First-principles data

| compound | symmetry | system | theory | remark | result |
|---|---|---|---|---|---|
| NbSSe | - | free-standing 2D crystal, in-plane εxx = εyy = -0.5% | PBE | - | mean nearest-neighbour (NN) spacing 2.521 angstrom; out-of-plane distance between the outermost atoms 3.244 angstrom; smallest first-neighbour distance of niobium 2.472 angstrom; distance from Nb to its farthest first-shell neighbor 2.618 angstrom |
| L10 PtZn | - | (001) plane strained biaxially by +2%, remaining dimensions unchanged | PBE | - | mean nearest-neighbour (NN) spacing 2.725 angstrom; smallest first-neighbour distance of platinum 2.725 angstrom; distance from Pt to its farthest first-shell neighbor 2.934 angstrom |
| InI | - | sheet, +0.5% uniaxial strain in its plane, at right angles to a shortest lattice vector | PBE | - | mean nearest-neighbour (NN) spacing 3.239 angstrom; out-of-plane distance between the outermost atoms 3.439 angstrom; smallest first-neighbour distance of indium 3.239 angstrom; distance from In to its farthest first-shell neighbor 3.502 angstrom; in-plane lateral strain -0.335 % |
| Al2TiO5 | Cmc21 | +3% uniaxial strain along [010], other dimensions held | PBEsol | - | mean nearest-neighbour (NN) spacing 1.876 angstrom; smallest first-neighbour distance of titanium 1.845 angstrom; distance from Ti to its farthest first-shell neighbor 2.183 angstrom |
| NbWZrS6 (niobium tungsten zirconium sulfide) | - | free-standing 2D crystal | PBE | - | mean nearest-neighbour (NN) spacing 2.468 angstrom; out-of-plane distance between the outermost atoms 3.164 angstrom; unit-cell parameter a 3.349 angstrom; unit cell dimension b 17.63 angstrom; ⟨d⟩ from the Zr site to its 6 NNs 2.570 angstrom |
| YScN2 | P3m1 | +2% biaxial strain in the (0001) plane, other dimensions held | PBEsol | - | mean nearest-neighbour (NN) spacing 2.352 angstrom; smallest first-neighbour distance of scandium 2.320 angstrom; distance from Sc to its farthest first-shell neighbor 2.327 angstrom |
| CaMgGe2Si2 | R3m, No. 160 | -4.5% [1-100] uniaxial strain, lateral dimensions fixed | PBEsol | - | mean nearest-neighbour (NN) spacing 2.551 angstrom; smallest first-neighbour distance of germanium 2.421 angstrom; distance from Ge to its farthest first-shell neighbor 2.450 angstrom |
| ZrTiO4 (zirconium titanium oxide) | Pmn21, No. 31 | (010) plane strained biaxially by +1.6%, remaining dimensions unchanged | PBEsol | - | mean nearest-neighbour (NN) spacing 1.903 angstrom; smallest first-neighbour distance of titanium 1.807 angstrom; distance from Ti to its farthest first-shell neighbor 2.030 angstrom |
| Co3NiSi4 (cobalt nickel silicide) | P21, No. 4 | (100) plane strained biaxially by +4.5%, remaining dimensions unchanged | PBE | - | mean nearest-neighbour (NN) spacing 2.352 angstrom; smallest first-neighbour distance of cobalt 2.339 angstrom; distance from Co to its farthest first-shell neighbor 2.879 angstrom |
| Zr2CN | P4/mmm, No. 123 | shear strain of +2.4% between the [110] and [001] directions | r2SCAN | - | mean nearest-neighbour (NN) spacing 2.294 angstrom; smallest first-neighbour distance of nitrogen 2.289 angstrom; distance from N to its farthest first-shell neighbor 2.377 angstrom |
| Na2Se (sodium selenide) | P63/mmc, No. 194 | using the Na2S cell parameters | PBE | - | mean nearest-neighbour (NN) spacing 2.848 angstrom; ⟨d⟩ from the Se site to its 3 NNs 2.691 angstrom |
| Cu2InGaO4 (copper indium gallium oxide) | P-3m1, No. 164 | shear strain of +1.5% between the [11-20] and [1-100] directions | PBEsol | - | mean nearest-neighbour (NN) spacing 1.897 angstrom; smallest first-neighbour distance of oxygen 1.833 angstrom; distance from O to its farthest first-shell neighbor 2.061 angstrom |
| MgLa2TiO6 (magnesium lanthanum titanium oxide) | P21/c, No. 14 | +3% [100] uniaxial strain, lateral dimensions fixed | PBE | - | mean nearest-neighbour (NN) spacing 2.092 angstrom; smallest first-neighbour distance of oxygen 1.984 angstrom; distance from O to its farthest first-shell neighbor 2.144 angstrom |
| Cu2ClF | P4/mmm | - | r2SCAN | doubtful | mean nearest-neighbour (NN) spacing 2.233 angstrom |
| PbBi2Te4 (lead bismuth telluride) | - | free-standing 2D crystal | PBE | - | mean nearest-neighbour (NN) spacing 3.160 angstrom; out-of-plane distance between the outermost atoms 11.41 angstrom; unit-cell parameter a 4.482 angstrom; ⟨d⟩ from the Pb site to its 6 NNs 3.258 angstrom |
| intermetallic NiPt | R-3m, No. 166 | (0001) plane strained biaxially by +2%, remaining dimensions unchanged | PBE | - | mean nearest-neighbour (NN) spacing 2.660 angstrom; smallest first-neighbour distance of nickel 2.660 angstrom; distance from Ni to its farthest first-shell neighbor 2.768 angstrom |
| ZrGeSi2O8 | C2, No. 5 | (100) plane strained biaxially by -4.5%, remaining dimensions unchanged | PBEsol | - | mean nearest-neighbour (NN) spacing 1.674 angstrom; smallest first-neighbour distance of zirconium 1.941 angstrom; distance from Zr to its farthest first-shell neighbor 1.950 angstrom |
| CdSnO3 (cadmium tin oxide) | R32, No. 155 | (11-20) plane strained biaxially by +3%, remaining dimensions unchanged | PBE | - | mean nearest-neighbour (NN) spacing 2.166 angstrom; smallest first-neighbour distance of cadmium 2.258 angstrom; distance from Cd to its farthest first-shell neighbor 2.645 angstrom |
| intermetallic WCu | R-3m, No. 166 | using the WNi cell parameters | PBEsol | - | mean nearest-neighbour (NN) spacing 2.646 angstrom; ⟨d⟩ from the Cu site to its 12 NNs 2.661 angstrom |
| SiGe3 | P-4m2, No. 115 | (001) plane strained biaxially by -3%, remaining dimensions unchanged | PBEsol | - | mean nearest-neighbour (NN) spacing 2.369 angstrom; smallest first-neighbour distance of germanium 2.360 angstrom; distance from Ge to its farthest first-shell neighbor 2.398 angstrom |
| Hf2ZrCr2N5 (hafnium zirconium chromium nitride) | I4/mmm, No. 139 | using the Hf2ZrTi2N5 cell parameters | PBE | - | mean nearest-neighbour (NN) spacing 2.115 angstrom; ⟨d⟩ from the Cr site to its 6 NNs 2.185 angstrom |
| FeVO4 | Cmcm | +2.25% shear strain between [010] and [001] | PBEsol | - | mean nearest-neighbour (NN) spacing 1.750 angstrom; smallest first-neighbour distance of vanadium 1.676 angstrom; distance from V to its farthest first-shell neighbor 1.771 angstrom |
| Ga2TeSe | - | free-standing 2D crystal, uniaxially strained by +2% along a shortest lattice vector | PBE | - | mean nearest-neighbour (NN) spacing 2.536 angstrom; out-of-plane distance between the outermost atoms 4.883 angstrom; smallest first-neighbour distance of selenium 2.542 angstrom; distance from Se to its farthest first-shell neighbor 2.567 angstrom; in-plane lateral strain -0.440 % |
| Sn2SSe2Te | P3m1 | +2% biaxial strain in the (0001) plane, other dimensions held | PBE+D3(BJ) | - | mean nearest-neighbour (NN) spacing 2.762 angstrom; smallest first-neighbour distance of sulfur 2.674 angstrom; distance from S to its farthest first-shell neighbor 2.674 angstrom |
| TaZrTe4 (tantalum zirconium telluride) | P2/m, No. 10 | using the TaPtTe4 cell parameters | r²SCAN+rVV10 | - | mean nearest-neighbour (NN) spacing 2.819 angstrom; ⟨d⟩ from the Zr site to its 6 NNs 2.885 angstrom |
| Sr2HfRuO6 (strontium hafnium ruthenium oxide) | I4/m, No. 87 | shear strain of +3.38% between the [110] and [001] directions | PBE | doubtful: the cells may differ in a second way, such as a distortion that only some of them made, so their differences needn't come from the stated change | mean nearest-neighbour (NN) spacing 2.128 angstrom; smallest first-neighbour distance of oxygen 1.998 angstrom; distance from O to its farthest first-shell neighbor 2.073 angstrom |
| SrZrO3 (strontium zirconium oxide) | Imma, No. 74 | (001) plane strained biaxially by -2.4%, remaining dimensions unchanged | PBE | - | mean nearest-neighbour (NN) spacing 2.155 angstrom; smallest first-neighbour distance of zirconium 2.070 angstrom; distance from Zr to its farthest first-shell neighbor 2.082 angstrom |
| intermetallic NbMo5 | Cmmm, No. 65 | (001) plane strained biaxially by +2%, remaining dimensions unchanged | PBEsol | - | mean nearest-neighbour (NN) spacing 2.722 angstrom; smallest first-neighbour distance of molybdenum 2.706 angstrom; distance from Mo to its farthest first-shell neighbor 3.238 angstrom |
| LiFeNbO4 (lithium iron niobium oxide) | Imma, No. 74 | shear strain of +3% between the [100] and [010] directions | PBE | - | mean nearest-neighbour (NN) spacing 2.019 angstrom; smallest first-neighbour distance of oxygen 1.991 angstrom; distance from O to its farthest first-shell neighbor 2.212 angstrom |
| intermetallic TiWAl2 | Pmmm, No. 47 | shear strain of +6.75% between the [001] and [010] directions | r2SCAN | - | mean nearest-neighbour (NN) spacing 2.708 angstrom; smallest first-neighbour distance of titanium 2.731 angstrom; distance from Ti to its farthest first-shell neighbor 2.916 angstrom |
| BaCaCd4Sb4 (barium calcium cadmium antimonide) | P2/m, No. 10 | +4.5% [010] uniaxial strain, lateral dimensions fixed | PBE | - | mean nearest-neighbour (NN) spacing 3.035 angstrom; smallest first-neighbour distance of calcium 3.383 angstrom; distance from Ca to its farthest first-shell neighbor 3.428 angstrom |
| HfSi2O6 | C222, No. 21 | shear strain of +3.6% between the [100] and [010] directions | LDA | - | mean nearest-neighbour (NN) spacing 1.647 angstrom; smallest first-neighbour distance of hafnium 1.911 angstrom; distance from Hf to its farthest first-shell neighbor 1.924 angstrom |